Simulation summary

compound  symmetry  functional  remark  result
Fe₅Pd  P4/mmm  r²SCAN  the magnetic order is undecided  largest atomic moment 3.14 μB; magnetisation 2.25 T; size of the spin polarisation at Fermi level 61 %; lead of parallel spins over the best other order 4 meV per magnetic atom
Cu3Se2S  Cmcm  r²SCAN  -  shear modulus 24 GPa; Young's modulus 64 GPa
Fe5Co4Ge  R-3m  phonons alone in PBEsol, with the spins held in order, at 300 K  -  phonon-limited resistivity at 300 K 5.76 μΩ cm; phonon-limited mean free path of electrons at 300 K 28.0 nm
RbCuHfTe₃  Cmcm  HSE  -  volume 31.2 Å³/atom